With r2SCAN+rVV10, we obtain for NiNb3F18 [P-3c1] a formation energy per atom of -3.09 eV atom⁻¹.